GeSb3 (R-3m) by r²SCAN -> cell volume per atom 29 Å^3/atom
In3Al4P7 (R3m), on the lattice of In3Al4As7 by r²SCAN (remark: without LO-TO splitting) -> highest Γ-point phonon frequency 423 cm-1